DFT results

Zn5S2Se2Te(010) surface in Imm2 (d_slab = 8.0 Å) was studied in r2SCAN, where its CBM depth below vacuum equals 3.4 eV.

CoMn in Pm-3m was studied in PBEsol, where its average volume per atom equals 11 Å^3/atom.

Bi substituting for Se (site 4 of 10) in Cd8Zn3HgS2Se10 in P1 (1 in 10) was studied in PBE (remark: doubtful), where its net μ_spin per cell equals 0.111 μB and its maximum atom-resolved spin moment equals 0.021 μB.

Within MACE-MPA-0 (machine-learned potential), a neutral sulfur vacancy (V_S) (site 2 of 2) in NaS (sodium disulfide) in P31m (S-rich case, periodic cell with 36 atoms) is found to have a defect formation enthalpy ΔHf of 0.7 eV.